Q: What does PBE give for an As dopant on an O site (As_O) (site 4 of 4) in hafnium titanium tin oxide (Hf2TiSnO8) (P2, no. 3) (1/32 substitution) (remark: doubtful)?
A: The substitution energy is 6.7 eV.

Q: What does PBE+D3(BJ) give for N substituting for O in α-Al2O3 (R-3c) (1 in 24) (remark: doubtful: it includes the strain energy of another functional's geometry)?
A: The substitution energy is 5.3 eV.

Q: What does AM05 give for a Nb dopant on a W site (Nb_W) in tetragonal tungsten trioxide (P4/ncc, no. 130) (1/8 substitution)?
A: The substitution energy is 0.1 eV.

Q: What does LDA give for an Y dopant on an In site (Y_In) in indium gallium aluminum nitride (InGaAl2N4) (P3m1, no. 156) (1/4 substitution) (remark: doubtful: it includes the strain energy of another functional's geometry)?
A: The substitution energy is -2.7 eV.

Q: What does PBE give for a S dopant on a P site (S_P) in GaAlNP (Pmm2, no. 25) (1/8 substitution)?
A: The substitution energy is -0.8 eV.

Q: What does PBE give for Cl substituting for S (site 4 of 4) in TaMo3S8 (P-6m2) (1 in 24) (remark: doubtful: it includes the strain energy of another functional's geometry)?
A: The substitution energy is 1.1 eV.

Task: estimate the SevenNet-0 (machine-learned potential) result for a Mn dopant on a Ni site (Mn_Ni) in Ru-Ni-Al compound RuNiAl2 (Fm-3m, no. 225) (1/8 substitution).
Answer: substitution energy 0.7 eV

Q: What does PBEsol give for a Mn dopant on a Cu site (Mn_Cu) (next to 1 Au, 1 Cu and 6 Sn) in Au-Cu-Sn compound AuCu3Sn4 (P-3m1, no. 164) (1/12 substitution)?
A: The substitution energy is 0.6 eV.

Task: estimate the PBE+D3(BJ) result for a Ge dopant on an As site (Ge_As) (site 3 of 8) in As4P (Cm, no. 8) (1/24 substitution).
Answer: substitution energy 0.0 eV

Q: What does PBE give for a Cd dopant on an Al site (Cd_Al) in magnesium scandium aluminum oxide (MgScAlO4) (R3m, no. 160) (1/4 substitution)?
A: The substitution energy is 6.9 eV.

Q: What does LDA give for an Y dopant on a Zr site (Y_Zr) in hafnium zirconium oxide (Hf3ZrO8) (P-42m, no. 111) (1/4 substitution) (remark: doubtful: it includes the strain energy of another functional's geometry)?
A: The substitution energy is 2.3 eV.

Task: estimate the LDA result for a Hf dopant on a Zr site (Hf_Zr) in zirconium trichloride (P6_3/mcm, no. 193) (1/6 substitution) (remark: doubtful: it includes the strain energy of another functional's geometry).
Answer: substitution energy 0.2 eV

Task: estimate the PBE result for Ga substituting for Al in AlPO4 (I-4) (1 in 5) (remark: doubtful: it includes the strain energy of another functional's geometry).
Answer: substitution energy 3.3 eV

Task: estimate the PBEsol result for Mg substituting for Ti (8-fold site) in Ti5Ge3 (P63/mcm) (1 in 20).
Answer: substitution energy 1.6 eV

Q: What does LDA give for a Zn dopant on an In site (Zn_In) (next to 3 As and 1 Sb) in In2GaAsSb2 (P3m1, no. 156) (1/8 substitution)?
A: The substitution energy is 0.3 eV.

Q: What does LDA give for an As dopant on a C site (As_C) (site 2 of 2) in Si2CGe (P3m1, no. 156) (1/8 substitution) (remark: doubtful: it includes the strain energy of another functional's geometry)?
A: The substitution energy is -0.5 eV.

Q: What does PET-OMat-S (machine-learned potential) give for Ti substituting for Zr in HfZrVN3 (P3m1) (1 in 4)?
A: The substitution energy is 0.2 eV.

Task: estimate the PBE+D3(BJ) result for In substituting for Cd in PbCdTe2 (R3m) (1 in 7).
Answer: substitution energy 0.1 eV

Q: What does PBE+D3(BJ) give for a Ge dopant on a Ga site (Ge_Ga) (next to 2 As and 2 P) in Ga4P3As (Amm2, no. 38) (1/16 substitution) (remark: doubtful: it includes the strain energy of another functional's geometry)?
A: The substitution energy is 1.5 eV.

Q: What does PBEsol give for a S dopant on an O site (S_O) in Föppl-structure lithium peroxide (1/16 substitution) (remark: doubtful: it includes the strain energy of another functional's geometry)?
A: The substitution energy is 1.6 eV.

Q: What does PBEsol give for Sb substituting for Te in W2Se3Te (P3m1) (1 in 4) (remark: doubtful: it includes the strain energy of another functional's geometry)?
A: The substitution energy is 1.1 eV.

Task: estimate the PBE+D3(BJ) result for a Sb dopant on a Ge site (Sb_Ge) (site 3 of 3) in Ge3SiO8 (Pmmm, no. 47) (1/12 substitution) (remark: doubtful: it includes the strain energy of another functional's geometry).
Answer: substitution energy 2.9 eV

Task: estimate the WC result for Cd substituting for In in PdIn (R-3m) (1 in 16) (remark: doubtful: it includes the strain energy of another functional's geometry).
Answer: substitution energy -0.1 eV

Q: What does PBEsol give for a Zn dopant on a Ga site (Zn_Ga) in gallium antimonide (1/16 substitution)?
A: The substitution energy is 0.2 eV.

Q: What does PBEsol give for a Cd dopant on a Na site (Cd_Na) in Na2CaOF2 (P4/mmm, no. 123) (1/8 substitution) (remark: doubtful: it includes the strain energy of another functional's geometry)?
A: The substitution energy is 2.4 eV.

Task: estimate the PET-OMat-S+D3(BJ) (machine-learned potential) result for a Hg dopant on an In site (Hg_In) in InGa3Se3S (P3m1, no. 156) (1/4 substitution).
Answer: substitution energy 1.1 eV

Task: estimate the LDA result for a Ge dopant on a Sb site (Ge_Sb) (site 2 of 2) in Ga3As2Sb (P3m1, no. 156) (1/6 substitution) (remark: doubtful: it includes the strain energy of another functional's geometry).
Answer: substitution energy 0.3 eV

Task: estimate the PBEsol result for a Ga dopant on an Al site (Ga_Al) in Cr2AlB2 MAB phase ((100) biaxial strain ε∥ = +1% (ordered-cell indexing), 1 of 5 sublattice sites).
Answer: substitution energy 0.7 eV

Q: What does MACE-MPA-0 (machine-learned potential) give for substitutional Au (Au_Cu) in copper (1/27 substitution)?
A: The substitution energy is 0.0 eV.

Q: What does PBEsol give for Ta substituting for V in Zr3VC4 (Pm-3m) (1 in 4)?
A: The substitution energy is -1.6 eV.

Task: estimate the LDA result for I substituting for Br in CaCl2-type CaBr2 (Pnnm) (1 in 16) (remark: doubtful: it includes the strain energy of another functional's geometry).
Answer: substitution energy 0.7 eV

Task: estimate the PW91 result for Si substituting for As in In2PAs (P-4m2) (1 in 8) (remark: doubtful: it includes the strain energy of another functional's geometry).
Answer: substitution energy 1.6 eV